Simulation summary

- Ca5Zn3 (space group Fmmm), Ag_{Zn} (site 2 of 3), 1 of 12 replaced: r2SCAN+SOC density of states within about 0.4 eV of the Fermi energy 0.804 states/eV per atom
- Sr7Au3 (space group P63mc): r²SCAN density of states within about 0.4 eV of the Fermi energy 0.783 states/eV per atom
- Ti4CoRu5Ir2Al4 (space group Imm2), intermediate defect pair: r²SCAN density of states within about 0.4 eV of the Fermi energy 0.238 states/eV per atom, pair association energy (negative favors association) 0.168 eV
- Zr2TiGa2 (space group C2/m), Hf substituting for Ti, 1 in 7: HSE12 density of states within about 0.4 eV of the Fermi energy 0.529 states/eV per atom
- Ti2CSb (space group R-3m), neutral Ti vacancy, 28-atom cell: r²SCAN density of states within about 0.4 eV of the Fermi energy 0.662 states/eV per atom
- La4PtAu3Ge8 (space group Cm): r²SCAN (remark: doubtful) density of states within about 0.4 eV of the Fermi energy 0.320 states/eV per atom
- ZrRuAu2 (space group P4/mmm), Zr_{Ru}^{×}, 32 atoms/cell: HSE06 (remark: doubtful) density of states within about 0.4 eV of the Fermi energy 0.283 states/eV per atom
- HfCrP (space group P-62m): MGGAC density of states within about 0.4 eV of the Fermi energy 0.691 states/eV per atom
- V5P3 (space group P63/mcm): HSEsol density of states within about 0.4 eV of the Fermi energy 0.572 states/eV per atom
- Ta2W2Se7Te (space group Pm), Nb_{Ta} (next to 6 Se), x_Nb = 12.5%: r2SCAN+D3(BJ) density of states within about 0.4 eV of the Fermi energy 0.421 states/eV per atom
- V6MnIn (space group Pm-3), Vac_{Mn}^{×}, 32 atoms/cell: MS-PBEl density of states within about 0.4 eV of the Fermi energy 1.034 states/eV per atom
- Pd4GaAl3 (space group R3), neutral Pd-on-Ga antisite, 32-atom cell: r²SCAN density of states within about 0.4 eV of the Fermi energy 0.344 states/eV per atom
- SrNi10Au2B6 (space group P1), far pair: r2SCAN-L density of states within about 0.4 eV of the Fermi energy 0.458 states/eV per atom
- Ti6PtAu (space group Pm-3), V_{Ti}^{×}, 32 atoms/cell: r²SCAN density of states within about 0.4 eV of the Fermi energy 1.120 states/eV per atom
- A15 Mo3Al (space group Pm-3n), Mg substituting for Al, 1 in 8: r2SCAN+SOC density of states within about 0.4 eV of the Fermi energy 0.411 states/eV per atom
- Ca3Au8Sn3 (space group P-1), Au_{Sn}^{×} (8-fold site), 28 atoms/cell: vdW-DF2 density of states within about 0.4 eV of the Fermi energy 0.391 states/eV per atom